AM05 predicts that MgZn₅S₆ in C222 (uniaxial [001] strain of -3%) has a hole effective mass m_h* harmonically averaged over directions of 0.435 m_e.